DFT-PBEsol gives a (110) film of PbSnTe2 (about 10 Å thick ({100} on the underlying cubic axes)) an a of 6.356 Å, a b lattice parameter of 6.359 Å, a mean NN distance of 3.088 Å and a vertical distance between the top and bottom atoms of 6.343 Å. DFT-PBE predicts that monoclinic CuAuNa₄P₂ [C2/m, no. 12] has an a of 6.933 Å, a b lattice parameter of 8.729 Å and a unit cell dimension c of 5.506 Å.